Calculated properties

r2SCAN+rVV10 predicts that the etch step (*N)SiF3 + HF(g) → *NH + SiF4(g) (HF breaking the last Si-N back bond; once the site has reacted with 2 HF) on a-Si3N4 (4.3 F nm⁻², 4.3 NH nm⁻²) (initial d(Si-F) = 1.57, 1.58, 1.58 Å and d(Si-N) = 1.67 Å at the reacting Si, 1.67 Å bond broken, cell area 1.16 nm²) (remark: not checked against measurements; one patch of a glass that a learned potential made; one site of one small amorphous model; the surface is metastable, as it has a lower form) has an adsorption energy of the pre-reaction complex (negative if exothermic) of -0.35 eV. rev-vdW-DF2//r2SCAN+rVV10 predicts that the etch step Cl2(g) → Cl (held as an anion, near the surface but with no covalent bond to it) + Cl (on the site's own Si and its neighbour Si), with the surface's Si-Si (the named bond) parted (the first reaction of Cl2 near the Si-Si dimer bond of (*Ge)(*Si)(*SiCl)SiCl; Ge in place of one of the site's Si neighbours) on Cl-terminated Si(100)-(2×1), one Cl per dimer atom (in-plane supercell area: 1.18 nm2) (remark: not checked against measurements) has an adsorption energy of the unreacted molecule (negative = exothermic) of -0.16 eV and a product energy with respect to the separated reactants of -0.19 eV. r2SCAN+rVV10 predicts that the reaction B(CH3)3(g) → B(CH3)2* + CH3* (dissociative adsorption) at two neighbouring atoms of a step's edge (bare C and bare C) on otherwise H-covered 4H-SiC(0001) with bilayer steps (2.62 nm² cell) (remark: not checked against measurements) has a precursor-state adsorption energy before reaction (negative = bound) of -0.34 eV and an E_rxn (product vs. separated reactants) of -2.36 eV. rev-vdW-DF2//r2SCAN+rVV10 gives the etch step (*O)3SiBr + H2O(g) → (*O)3Si(OH) + HBr(g) (H2O replacing Br) on single-silanol-terminated (101) surface of α-cristobalite SiO2 with a hydroxyl density of 4.9 nm⁻² (lateral cell size: 1.63 nm²) (remark: not checked against measurements) an adsorption energy of the pre-reaction complex (negative if exothermic) of -0.59 eV, a ΔE (separated reactants → separated products) of -0.23 eV, a reaction energy before product desorption (relative to isolated reactants) of -0.60 eV and a desorption energy of the gas-phase product of 0.37 eV. ωB97M-V//r2SCAN+rVV10 predicts that the reaction Ge2H6(g) → Ge2H5* + H* (dissociative adsorption) at the two atoms of one dimer (bare Ge and bare Ge) on H/Si(001)-(2×1), H-covered everywhere but the reaction site (2.36 nm² simulation cell) (remark: not checked against measurements) has a precursor-state adsorption energy before reaction (negative = bound) of -0.63 eV and an E_rxn (product vs. separated reactants) of -2.29 eV. HSE06-D3(BJ)//r2SCAN+rVV10 with a ωB97M-V cluster correction gives the reaction Ge-H* + MoO2Cl2 → Ge-MoO2Cl* + HCl (ligand exchange on a hydrogen-ended surface) on H-passivated Ge(111), one H per top Ge (1.25 nm² simulation cell) (remark: not checked against measurements) a precursor-state adsorption energy before reaction (negative = bound) of -0.46 eV, a ΔE_rxn from the separated reactants to the separated products of 0.18 eV, an energy of the adsorbed products relative to the separated reactants, before desorption of 0.13 eV and an E_des of the gaseous product of 0.06 eV.